r²SCAN predicts that volume diffusion of hafnium in copper (remark: this method missed its lab check) has an activation energy including any defect formation of 1.65 eV.